Calculated properties

crystal & symmetry & theory & remark & mixing enthalpy with respect to P-62m LiLuZn and P-62m LiLuAg [meV/atom] \\
\hline
Li3Lu3Zn2Ag & P-62m & WC & doubtful: it includes the strain energy of another functional's geometry & 0.318 \\